DFT results

compound & system & theory & remark & result \\
\hline
silanol-terminated SiO2(101) in the α-cristobalite structure, α_OH = 4.9 OH/nm² (single silanols only) & reaction O-H* + O-HfCl3* → (O)2HfCl2* + HCl (later ligand exchange; following O-H* + HfCl4 → O-HfCl3* + HCl; the grafted Hf is bonded to one O and one OH of the surface), 1.63 nm² surface cell & transition-state theory on rev-vdW-DF2//r²SCAN+rVV10 & r2SCAN+rVV10 missed its lab check on barriers & log10 of the rate constant in s⁻¹ at 100 °C 6.4; log10 of the rate constant in s⁻¹ at 200 °C 7.8; log10 of the rate constant in s⁻¹ at 300 °C 8.7; log10 of the rate constant in s⁻¹ at 400 °C 9.4 \\
hydroxylated monoclinic HfO2(-111) with 2.3 terminal and 2.3 bridging OH/nm² & reaction O-H* + O-MoO2Cl* → (O)2MoO2* + HCl (later ligand exchange; following O-H* + MoO2Cl2 → O-MoO2Cl* + HCl; the grafted Mo is bonded to two O of the surface), 1.31 nm² surface cell & transition-state theory on RPBE//r²SCAN+rVV10 & r2SCAN+rVV10 missed its lab check on barriers; a higher saddle may lie on the way; a lower path may exist; the saddle may be that of another motion & log10 of the rate constant in s⁻¹ at 100 °C -27.0; log10 of the rate constant in s⁻¹ at 200 °C -18.4; log10 of the rate constant in s⁻¹ at 300 °C -12.7; log10 of the rate constant in s⁻¹ at 400 °C -8.7 \\
Si(001) 2×1 surface without co-adsorbates & reaction H* + H* → H2(g) (recombinative desorption) at the two atoms of one dimer (Ge-H and Ge-H), 2.36 nm² surface cell & transition-state theory on r²SCAN+rVV10 & this method missed its lab check on barriers; a higher saddle may lie on the way; other bonds change too; the surface rearranged as it relaxed & log10 of the rate constant in s⁻¹ at 400 °C -0.9; log10 of the rate constant in s⁻¹ at 600 °C 2.4; log10 of the rate constant in s⁻¹ at 800 °C 4.5; log10 of the rate constant in s⁻¹ at 1000 °C 6.0 \\
otherwise uncovered Si(001)-2×1 surface, one P atom buried just below the reacting site & reaction SiH2Cl* → SiHCl* + H* (decomposition of an adsorbed fragment; the group's H moves to a surface Si atom that is three or more bonds from its site, and its Si atom bonds to a surface Si atom that is two bonds from its site) at the two atoms of one dimer (Si-SiH2Cl and Si-Cl), 2.36 nm² surface cell & transition-state theory on r²SCAN+rVV10 & this method missed its lab check on barriers; a bare dimer is flat rather than buckled in some state; a spin crossing wasn't calculated; its electronic state is in doubt & log10 of the rate constant in s⁻¹ at 400 °C 7.3; log10 of the rate constant in s⁻¹ at 600 °C 8.6; log10 of the rate constant in s⁻¹ at 800 °C 9.4; log10 of the rate constant in s⁻¹ at 1000 °C 9.9 \\